- tetragonal CaMg2Se3 (space group I4/mmm): r²SCAN+rVV10 shear modulus μ 41 GPa, Young's modulus E 101 GPa
- trigonal Al2VTe4 (space group P-3m1): r²SCAN+rVV10 magnetization M 0.00 μ_B/atom
- tetragonal Ca2LaSe (space group P4/nmm): r2SCAN (remark: the magnetic order is undecided) magnetization M 0.00 μ_B/atom
- Ta3CoB4 (space group Pmmn): r2SCAN volume 10.4 Å^3/atom
- In2W3N6 (space group P63/mcm): r2SCAN volume 11.4 Å^3/atom
- orthorhombic Pd3B2 (space group Pmn21): r2SCAN volume 12.4 Å^3/atom
- orthorhombic CoPd5Si3 (space group Amm2): r2SCAN mass per unit volume 9.00 g/cc, cohesive energy (E_coh) 4.90 eV atom⁻¹, total DOS at the Fermi energy 0.136 per eV per atom
- orthorhombic Ir2B (space group Pmmn), no spin: r²SCAN+rVV10 formation energy from the elements -0.18 eV atom⁻¹
- monoclinic Zr2(CN2)N2 (space group P21/c): r2SCAN mass per unit volume 5.06 g/cc, signed distance to the hull of all other phases (positive above) 91 meV per atom, cohesive energy (E_coh) 6.64 eV atom⁻¹
- ScV2O6 (space group Cm): HSE06 (remark: the magnetic order is undecided) magnetization M 0.11 μ_B/atom
- triclinic ordered Cs2.5K0.5CdO5N (space group P-1): r2SCAN volume 21.1 Å^3/atom
- orthorhombic Sr2AgGe (space group Amm2): r²SCAN+rVV10 (remark: the magnetic order is undecided) magnetization M 0.06 μ_B/atom
- monoclinic Ba4CuInBi4 (space group P21/c): r2SCAN mass per unit volume 6.70 g/cc, signed distance to the hull of all other phases (positive above) 29 meV per atom, cohesive energy (E_coh) 3.25 eV atom⁻¹
- BeAlB (space group F-43m): r2SCAN mass per unit volume 2.56 g/cc, signed distance to the hull of all other phases (positive above) -31 meV per atom, cohesive energy (E_coh) 4.61 eV atom⁻¹
- trigonal Si3BN5 (space group P3): r2SCAN magnetization M 0.00 μ_B/atom
- monoclinic Sr3Sc3Sb4 (space group C2/m): r2SCAN (remark: the magnetic order is undecided) magnetic energy difference ΔE = E_other − E_FM (lowest-energy other order) -2 meV per magnetic atom
- cubic Ti4As3 (space group I-43d), (310) facet: r2SCAN surface formation energy 1.32 J/m²
- orthorhombic Y2Rh3AuHg2 (space group Cmmm): r²SCAN+rVV10 bulk modulus 140 GPa
- orthorhombic (KrF2)(ClF5) (space group P212121): r²SCAN+rVV10 formation energy from the elements -0.52 eV atom⁻¹
- tetragonal Ca2TiVN4 (space group P4mm), (201) facet: r2SCAN surface formation energy 1.26 J/m²
- orthorhombic Y3BiO6 (space group Pca21): r²SCAN+rVV10 magnetization M 0.00 μ_B/atom
- cubic HfCoPdSn (space group F-43m), double counting: fixed, bands: pbesol, kelvin: 600: PBEsol+DMFT at 600 K with a fixed double counting, paramagnetic charge gap of the paramagnetic DMFT solution 0.0 eV, DFT+DMFT mass enhancement factor 1.55, DMFT Sommerfeld coefficient C_el/T per formula unit 12.0 mJ/(mol K²), largest PM-state long-lived site magnetic moment along one axis calculated with DMFT 0.56 μB, largest unscreened (instantaneous) local moment along one axis within DMFT 1.46 μB
- trigonal Ga2V3S6 (space group P-3m1): r2SCAN largest atomic magnetic moment 2.43 μB, saturation magnetisation μ_0M_s 0.00 T, magnetic energy difference ΔE = E_other − E_FM (lowest-energy other order) -140 meV per magnetic atom
- trigonal Co2Ga2Ge (space group P3m1): the learned potential PET-OMATPES, at its own relaxed structure and not DFT's V_0 (MLIP-relaxed structure) 13.32 Å^3/atom, MLFF-predicted E_form after MLFF relaxation -0.173 eV atom⁻¹, formation energy with respect to competing phases, with relaxations and energies from the same ML interatomic potential 10 meV per atom